1. a 4-atom Al cluster on monolayer 1T-SnS2, lowest flat-lying form: r2SCAN+rVV10 (remark: the flat form isn't level) shortest Al-Al distance within the cluster 2.57 Å, shortest distance to a surface S atom 2.31 Å, net Bader charge on the cluster 4.90 e, net Hirshfeld spin moment on the cluster 0.0 μB, adhesion energy against the free cluster frozen in this shape (positive if bound) 6.46 eV